HSE predicts that Ni2 V1 Zn3 (P4/mmm, tetragonal) has a volume per atom of 12.4 Å³/atom.
N12 predicts that Fe1 Nb8(0 0 1) (Fmmm, orthorhombic) (20.5 Å slab) has a vacuum work function of 4.29 eV.
PET-OMAD-S (machine-learned potential) predicts that ordered Mg0.5Cd0.5S0.5Se0.5 (Cm, monoclinic) has a θD^el of 217.7 K.
HSE gives K1 Lu1 O2(11-20) (P6_3/mmc, hexagonal) (6.7 Å slab) a conduction band minimum below the vacuum level of 0.86 eV.
GGA-PBEsol predicts that Cl1 Cs2 H1 O1 (P2_1/m, monoclinic) has a calculated electronic band gap of 3.61 eV.
HISS gives ordered Hf0.75Ti0.25O2 (Pm, monoclinic) a calculated max. energy gap near EF of 4.720 eV and a calculated energy gap between occupied and unoccupied states of 4.720 eV.
GGA-PBEsol predicts that Mn1 Rh6 Ta1 (P4/mmm, tetragonal) has a density of states within about 0.4 eV of the Fermi energy of 0.930 states/eV per atom, an electron spin polarization in an energy window around EF of 24.99 % and a largest local magnetic moment (spin contribution) of 3.133 μB.
rev-vdW-DF2 gives Cu2 Pt3 W1 (P4/mmm, tetragonal) a calculated electronic band gap of 0.00 eV.
PBEsol+D3 predicts that Cd1 Sb2 (I4_122, tetragonal) has a calculated energy gap between occupied and unoccupied states of 0.135 eV.
BLYP gives the point defect Au_Cs^{0} in Ag1 Au2 Cs1 Se2 (C2/m, monoclinic) (36-atom cell, μi = μi(pure element)) (remark: doubtful: it includes the strain energy of another functional's geometry) a formation enthalpy of 2.93 eV.
r2SCAN+D3(BJ) gives LiH3SO (C2/m) an effective mass of electrons of 0.51 m_0.
GGA-PBEsol gives Ni1 P2 W1(10-10) (P6_3/mmc, hexagonal) (5.7 Å slab) a surface energy σ of 2.01 J m⁻².
HISS predicts that Ag2 Cl3 Na1(1 0 0) (I4/mmm, tetragonal) (5.8 Å slab) has a conduction band minimum below the vacuum level of 3.11 eV.
MS0 gives Bi1 K2 Na1(10-10) (P6_3/mmc, hexagonal) (9.8 Å slab) an ionization potential (IP) of 2.44 eV.
r2SCAN+D3(BJ) gives the point defect Ba_Cs in Cs1 H4 K1 Pd1 (I-4m2, tetragonal) (1/4 substitution) (remark: doubtful) a net spin magnetization integrated over the cell of 0.153 μB and a largest local magnetic moment (spin contribution) of 0.009 μB.
r²SCAN gives Hf2Si (dihafnium silicide) (I4/mcm, tetragonal) a volume per atom of 18.5 Å³/atom.
GGA-PBEsol predicts that a neutral Mg vacancy in a sheet of MgSn3O4 (32-atom cell) (remark: doubtful) has an ionization potential (IP) of 5.10 eV.
GGA-PBEsol predicts that B2 uranium antimonide has a density of states within about 0.4 eV of the Fermi energy of 2.476 states/eV per atom, an electron spin polarization in an energy window around EF of 77.43 % and a largest local magnetic moment (spin contribution) of 2.340 μB. When USb (NaCl type, Fm-3m) is measured, the ordered moment is 2.8 μB (for U).
rMS-RPBEl gives the point defect B_C (site 2 of 4) in C7 Nb2 Ta5 (R-3m, rhombohedral) (x_B = 4.76%) a density of states within about 0.4 eV of the Fermi energy of 0.319 states/eV per atom.
HISS gives the point defect Cl_i^{0} in haydeeite (MgH6Cu3O6Cl2) (supercell of 36 atoms) (remark: doubtful) a calculated max. energy gap near EF of 4.327 eV.
GGA-PBEsol predicts that the point defect Ga_Pb in O4 Pb1 U1 (Pbcm, orthorhombic) (1/4 substitution) has a net spin magnetization integrated over the cell of 0.999 μB and a largest local magnetic moment (spin contribution) of 0.381 μB.
HSE gives Co1 Ge2 Hf3(0 0 1) (Pnma, orthorhombic) (15.4 Å slab) a vacuum work function of 4.26 eV.
HLE16 gives Cl4 Cu1 Li3(11-20) (R3m, rhombohedral) (5.7 Å slab) an ionization potential (IP) of 7.22 eV.
r²SCAN gives the point defect v_La^{0} (next to 6 Pt and 12 Zn) in La2 Pt5 Zn5 (Pmmm, orthorhombic) (supercell of 24 atoms) a mean radial displacement of the defect's first coordination shell (positive outward) of -0.013 Å and a largest host-atom relaxation distance of 0.042 Å.
r2SCAN+D3(BJ) gives GaS (gallium(II) sulfide) (C2/m, monoclinic) an effective mass of electrons of 0.33 m_0.
r²SCAN predicts that K1 Mn1 Te2 (I-4m2, tetragonal) has a volume per atom of 33.6 Å³/atom.
rigid-ion Morse (force field) gives Mg1 O4 Si1 Zn1 (Imma, orthorhombic) a Hill shear modulus of 73.50 GPa, a VRH-averaged elastic modulus E of 193.6 GPa, a largest normal-mode wavenumber at the simulation cell's Brillouin-zone center of 899.9 cm-1, a VRH Poisson's ratio of 0.317, a longitudinal sound speed in the polycrystalline material of 7.938 km s⁻¹ and an isotropic aggregate VS of 4.108 km s⁻¹.
PET-OMat-S (machine-learned potential) gives the (100) surface of WCoNi2 (I4/mmm) (7.0 Å film) a surface energy σ of 2.83 J m⁻².
GAM predicts that the point defect Mg_Al (next to 5 As and 1 P) in Al6 As4 Ga1 P3 (C2/m, monoclinic) (1/18 substitution) (remark: doubtful: it includes the strain energy of another functional's geometry) has a substitutional energy of -0.63 eV.
LDA gives a neutral Ru-on-Pt antisite in RuCo2PtAl4 (R-3m) (32-atom cell) a density of states within about 0.4 eV of the Fermi energy of 0.330 states/eV per atom.
LAK predicts that K1 Rh1 Se2(10-10) (P-3m1, trigonal) (13.2 Å slab) has an ionization potential (IP) of 3.97 eV.
GGA-PBEsol gives a (100) film of MgSnN2 (about 9 Å thick ({10-10} on the underlying hexagonal axes), with Ge for the outermost Sn) an ionization potential (IP) of 4.95 eV.